Calculated properties

compound & space group & case & method & remark & result \\
\hline
gaseous AlMe2(O2CH) & - & name: (formato)dimethylaluminium & binary-encounter-Bethe (BEB) theory on G0W0 levels//ωB97X-D3(BJ) & not checked against measurements & total electron-impact ionization cross section at 12 eV 0.281 Å²; total electron-impact ionization cross section at 15 eV 1.55 Å²; total electron-impact ionization cross section at 20 eV 4.65 Å²; total electron-impact ionization cross section at 30 eV 9.30 Å²; total electron-impact ionization cross section at 50 eV 13.2 Å²; total electron-impact ionization cross section at 70 eV 14.1 Å² \\
isolated Zn adatom on W(100) & - & - & transition-state theory on PBEsol with r²SCAN+rVV10's prefactor & the same calculation in r2SCAN+rVV10 missed its lab check on barriers & rate per path of hopping in the easiest direction (25 °C) 0.10 s⁻¹; rate per path of hopping in the easiest direction (100 °C) 58 s⁻¹; rate per path of hopping in the easiest direction (250 °C) 78000 s⁻¹; rate per path of hopping in the easiest direction (400 °C) 4.3e+06 s⁻¹ \\
the reaction Ir(MeCp)(cod)* → Ir(cod)* + (MeCp)* on Ir(211) precovered with 5.5 H per nm² & - & 1.82 nm² cell, cod: 1,5-cyclooctadiene & RPBE//rev-vdW-DF2 & any barrier to entering the layer is left out & energy of the transition state relative to the gas-phase reactant 0.20 eV \\
α-cristobalite SiO$_{2}$(101) at a hydroxyl coverage of 4.9 nm⁻² (one OH per silanol Si) & - & reaction Al-O-H* + Zr(NMe2)4 → Al-O-Zr(NMe2)3* + HNMe2 (next cycle's ligand exchange; following O-H* + AlMe3 → O-AlMe2* + CH4 and then O-AlMe2* + H2O → O-AlMe(OH)* + CH4 and then O-AlMe(OH)* + H2O → O-Al(OH)2* + CH4; the grafted Al is bonded to one O and one OH of the surface), simulation box cross-sectional area: 1.63 nm2 & r²SCAN+rVV10 & other bonds change too; the starting surface has a lower form & change in the cell's outward dipole (at the transition state, from the surface before the step) 0.59 e Å; highest occupied level of the slab (after the step, with any gaseous product gone, relative to vacuum) -5.18 eV; lowest unoccupied level of the slab (after the step, with any gaseous product gone, relative to vacuum) -1.37 eV; change in the cell's outward dipole (after the step, with any gaseous product gone, from the surface before the step) 0.81 e Å \\
parallel bilayer of CdI2-type ZnBr2 on SnS2 sliding from AbC AbC to AbC BcA stacking & - & stacking listed bottom to top, anions in uppercase, layers strained to a common in-plane lattice constant & r²SCAN+rVV10 & not checked against measurements & sliding barrier (out of AbC AbC stacking) 13.67 meV per unit cell; sliding barrier per area (out of AbC AbC stacking) 1.165 meV/Å²; sliding barrier (out of AbC BcA stacking) 10.81 meV per unit cell \\
hexagonal lanthanum(III) oxide & P$\bar{3}$m1, no. 164 & Hf$_{\mathrm{La}}$–Sr$_{\mathrm{La}}$ complex, ground-state structure at each charge state q & r²SCAN & not checked against measurements & relaxation volume (charge -1, Fermi level at the valence band top) 1.4 Å³; relaxation volume (charge -1, Fermi level at the conduction band bottom) 1.1 Å³ \\
the reaction SiHCl3* → SiHCl2* + Cl* on Co/Si-terminated CoSi(100) precovered with 1.9 (Cp) per nm² & - & 1.56 nm² cell & rev-vdW-DF2 & this method missed its lab check on clean surfaces' barriers; DFT didn't follow the whole path & activation barrier from the adsorbed reactant 0.28 eV; reverse activation barrier from the separately adsorbed products 1.62 eV \\
reaction AlH(CH$_{3}$)$_{2}$* → Al(CH$_{3}$)$_{2}$* + H* on Al-terminated Al$_{3}$Ta(110) precovered with 8.6 CH$_{3}$ per nm² & - & slab area 1.4 × 10⁻¹⁴ cm² per cell & RPBE//rev-vdW-DF2 & the layer has a lower arrangement that the search missed; the layer rearranges into a higher form than its reference, and a lower one may exist; it binds differently on the clean surface & energy of the transition state less that on the clean surface, both relative to the gas 3.07 eV \\